DFT results

At the rev-vdW-DF2 level, InBiS in C2/m (remark: doubtful: the gap is so narrow that the bands may be inverted) shows a me* of 0.09 m_0.

At the optPBE-vdW level, CdHg3STe3 in Amm2 shows an average volume per atom of 35 Å³ per atom.

According to rigid-ion Morse (force field), ilmenite-type zinc metagermanate (-1.5% biaxial strain in the (11-20) plane) has a strain energy of 5.288 meV/atom and an average in-plane stress (σxx + σyy)/2 (tensile > 0) of -5.989 GPa.

At the TM level, RhCo₃Ag₃Cu in P4̄m2 shows an electronic density of states near the Fermi level (within about 0.2 eV) of 0.897 states/eV per atom, a spin polarisation near the Fermi level of -65.43 % and a maximum site-projected spin moment of 1.932 Bohr magnetons.

According to r2SCAN-L, AsNO in I212121 (on the lattice of PNO) has a directionally averaged hole effective mass (harmonic mean) of 1.738 m_0.

At the GFN1-xTB (tight binding) level, SnPt3S4Se4 in P3m1 (at 1 GPa) shows an average volume per atom of 17 Å³ per atom.

According to PBEsol, Ti₃CoNi₂Si₃ in P3m1 has an electronic density of states near the Fermi level (within about 0.2 eV) of 0.506 states/eV per atom.

According to r²SCAN, Mg₂CuGaSe₄ in Ama2 (remark: doubtful) has a directionally averaged hole effective mass (harmonic mean) of 0.602 m_0.